DFT results

Compound, Symmetry, Method, Magnetization M [μB/atom]
tetragonal CdFeO2, P4/mmm, rev-vdW-DF2, 0.79